Computed values

| Crystal | System | Method | Remark | Result |
|---|---|---|---|---|
| vacant O site with 2 N occupying 2 adjacent O sites, near the amorphous HfO₂/amorphous InGa₃Zn₂O₈ interface | 0.2 angstroms inside the HfO₂ (amorphous) from interface 1 | TASK | one site in one model; the glass itself may hold the carrier; includes a wider rearrangement of the stack; the defect moves or rebonds away from this site; the same calculation in HSE06 missed its lab check | defect level (+3/+2) above E_V of a-InGa₃Zn₂O₈ 1.97 eV |
| oxygen vacancy (V_O) close to the interface between amorphous Al₂O₃ and amorphous InGa₃Zn₂O₈ | 3.0 Å from interface 1 in a-Al₂O₃, coordinated by 3 Al | TASK | one site in one model; a nearby site is lower; a lower state of another sort isn't counted; a lower structure may be missing; the same calculation in HSE06 missed its lab check | defect level (+2/0) above E_V of a-InGa₃Zn₂O₈ 2.24 eV |